Computed values

Q: What does DFT-r2SCAN give for K₂O₁₁P₄ in C2?
A: The electronic part of the relative permittivity at the r²SCAN level is 2.11.

Task: estimate the DFT-r2SCAN result for La3CuSnS7 in P63.
Answer: electronic part of the relative permittivity at the r²SCAN level 6.79

Task: estimate the DFT-r2SCAN result for HgS (mercuric sulfide) in Pnma.
Answer: electronic part of the relative permittivity at the r²SCAN level 7.05
Experimentally, HgS (β, cubic, F-43m) has an electronic permittivity of 11.3.

Task: estimate the DFT-r2SCAN result for rhombohedral barium titanium oxide in R3m.
Answer: electronic part of the relative permittivity at the r²SCAN level 5.24
Experiment gives BaTiO3 (P4mm) an electronic permittivity of 5.8 (square of refractive index).

Task: estimate the DFT-r2SCAN result for BeSO₄ (beryllium sulphate) in Pc.
Answer: electronic part of the relative permittivity at the r²SCAN level 2.30

Q: What does DFT-r2SCAN give for RbClO₄ (rubidium perchlorate) in Pnna?
A: The electronic part of the relative permittivity at the r²SCAN level is 2.08.

Q: What does DFT-r2SCAN give for F₅KOU in I4mm?
A: The electronic part of the relative permittivity at the r²SCAN level is 1.80.

Task: estimate the DFT-r2SCAN result for AgGaGeSe4 in I-4.
Answer: electronic part of the relative permittivity at the r²SCAN level 7.26

Q: What does DFT-r2SCAN give for Cs2RbCl3 in P-3m1?
A: The electronic part of the relative permittivity at the r²SCAN level is 2.35.

Task: estimate the DFT-r2SCAN result for BiO2 in C2/c.
Answer: electronic part of the relative permittivity at the r²SCAN level 6.29

Task: estimate the DFT-r2SCAN result for anti-CdCl2-type cesium monoxide in R3̄m.
Answer: electronic part of the relative permittivity at the r²SCAN level 4.04

Task: estimate the DFT-r2SCAN result for K2ThCl6 in I4/m.
Answer: electronic part of the relative permittivity at the r²SCAN level 2.67